Computed values

B1-phase Al₀.₇₅Sc₀.₂₅N with Ca occupying 4.17% and Hf occupying 4.17% of cation sites (fully relaxed Al₃₂Sc₁₂Hf₂Ca₂N₄₈ supercell, one special quasi-random structure) was studied in DFT (LDA) (remark: not checked against measurements), where its unit-cell edge length a equals 4.196 Å.
SiH₃Cl* scission to SiH₂Cl* + H* on Si-terminated PtSi (011) (axis convention b < a < c) precovered by 5.1 F nm⁻² (periodic surface cell of 1.58 square nanometres) was studied in rev-vdW-DF2 (remark: this method missed its lab check on clean surfaces' barriers; it binds differently on the clean surface; the top lies below the separated reactants or products), where its ΔΔE_TS (covered − clean, each vs. gas phase) equals 0.09 eV.